Computed values

Compound & Symmetry & Functional & Volume per atom [Å^3/atom] \\
\hline
Y₄InBi₃As & P4/nmm, No. 129 & r2SCAN & 29.6 \\